Computed values

compound & symmetry & case & method & remark & defect formation enthalpy ΔH$_f$ [eV] \\
\hline
In6Ga2As5Sb3 & Cm & neutral Sb vacancy (site 1 of 3), 32-atom cell, from the pure elements & LDA & doubtful: it includes the strain energy of another functional's geometry & 2.4 \\